1. yttrium-doped ZrO2, monoclinic P21/c polymorph, 12.5% cation-site substitution, 3.12% of O sites vacant as compensation, stress-free, Zr28Y4O62 SQS supercell, one configuration: r2SCAN+rVV10 β angle 98.9 deg, crystal volume per cation-sublattice site 35.70 Å^3
2. P21/c ZrO2 with 12.5% of the cations replaced by La and 12.5% by Nb, stress-free, Zr24La4Nb4O64 SQS supercell, one configuration: r2SCAN+rVV10 β angle 98.3 deg, crystal volume per cation-sublattice site 35.84 Å^3
3. calcium-doped ZrO2, monoclinic P21/c polymorph, 9.38% cation-site substitution, 4.69% of O sites vacant as compensation, stress-free, Zr29Ca3O61 SQS supercell, one configuration: r2SCAN+rVV10 β angle 98.6 deg, crystal volume per cation-sublattice site 35.49 Å^3
4. P21/c-phase ZrO2 with an uncompensated oxygen-vacancy concentration of 3.12% of oxygen sites, in-plane lattice fixed to that of the (001)-oriented polar phase under 0% biaxial strain, own lowest-energy orientation, Zr32O62 supercell: r2SCAN+rVV10 β angle 98.5 deg, crystal volume per cation-sublattice site 34.71 Å^3, average biaxial film stress σ_f (compressive negative) -0.6 GPa
5. P21/c monoclinic HfO2 with 12.5% Gd and 6.25% Ce cation-site substitution and 3.12% compensating O-site vacancies, stress-free, Hf26Gd4Ce2O62 SQS supercell, one configuration: r2SCAN+rVV10 β angle 98.6 deg, crystal volume per cation-sublattice site 35.80 Å^3
6. P21/c monoclinic ZrO2 with 6.25% Al and 6.25% Ga cation-site substitution and 3.12% compensating O-site vacancies, stress-free, Zr28Al2Ga2O62 SQS supercell, one configuration: r2SCAN+rVV10 β angle 99.1 deg, crystal volume per cation-sublattice site 34.47 Å^3
7. lanthanum-doped monoclinic HfO2 (P21/c) with a dopant cation fraction of 6.25%, compensating oxygen vacancies at a site fraction of 1.56% and the dopants filling neighboring cation planes one by one along the polar phase's c direction, supercell of Hf30La2O63, σ_ij = 0 for all components: r2SCAN+rVV10 β angle 99.4 deg, crystal volume per cation-sublattice site 34.87 Å^3
8. P21/c ZrO2 with 3.12% of the cations replaced by Ca and 6.25% by Nb, stress-free, Zr29Nb2CaO64 SQS supercell, one configuration: r2SCAN+rVV10 β angle 99.1 deg, crystal volume per cation-sublattice site 34.93 Å^3
9. monoclinic (P21/c) Hf0.5Zr0.5O2 with C on 6.25% of the cation sites, stress-free, one quasi-random Hf15Zr15C2O64 cell: r2SCAN+rVV10 β angle 99.4 deg, crystal volume per cation-sublattice site 34.76 Å^3
10. monoclinic (P21/c) Hf0.5Zr0.5O2 with Ti on 6.25% of the cation sites, clamped to the polar phase's (001) plane at -3% biaxial strain, in its own lowest orientation, one quasi-random Hf15Zr15Ti2O64 cell: r2SCAN+rVV10 β angle 97.6 deg, crystal volume per cation-sublattice site 32.98 Å^3, average biaxial film stress σ_f (compressive negative) -14.2 GPa
11. P21/c HfO2 with 12.5% of the cations replaced by Ce, in-plane cell vectors of the polar phase's (001) plane scaled by +2% biaxial strain, own orientation of lowest energy, one special quasi-random Hf28Ce4O64 cell: r2SCAN+rVV10 β angle 99.2 deg, crystal volume per cation-sublattice site 35.52 Å^3, average biaxial film stress σ_f (compressive negative) 0.2 GPa
12. monoclinic (P21/c) Hf0.5Zr0.5O2 with La on 12.5% of the cation sites, Ce on 6.25% of the cation sites and compensating vacancies on 3.12% of the O sites, stress-free, one quasi-random Hf13Zr13La4Ce2O62 cell: r2SCAN+rVV10 β angle 97.6 deg, crystal volume per cation-sublattice site 36.46 Å^3